Calculated properties

- ReF6 [Pnma, orthorhombic]: HSE06 calculated smallest valence-to-conduction band separation at the same k-point 1.82 eV
- half-Heusler TiNiSn: HSE06 calculated smallest valence-to-conduction band separation at the same k-point 1.59 eV, calculated E_gap with SO coupling 0.60 eV, calculated spin-orbit-corrected direct band-gap energy 1.47 eV